crystal & space group & case & method & result \\
\hline
Ni₆SiO₈ & Fm3̄m, #225 & start: HSE06 & spin-polarised G0W0 from HSE06 (with PBEsol+U's spin-orbit coupling added) & SOC-corrected G₀W₀ bandgap (HSE06 starting point) 5.61 eV; CBM spin splitting (G0W0+SOC, HSE06 starting point) 0.00 eV; offset of the lowest unoccupied d level above the conduction band edge from HSE06-based G₀W₀ including spin-orbit coupling 0.14 eV \\
cubic perovskite NiAgF₃ & - & start: HSE06 & spin-polarised G0W0 from HSE06 (with PBE+U's spin-orbit coupling added) & SOC-corrected G₀W₀ bandgap (HSE06 starting point) 4.93 eV; CBM spin splitting (G0W0+SOC, HSE06 starting point) 0.00 eV \\